Simulation summary

DFT-r2SCAN predicts that La2Zr2O5S2 (I4/mmm) (temperature: 300) has a lattice thermal conductivity along c at 300 K by the Boltzmann equation in r2SCAN of 4.10 W/(m K).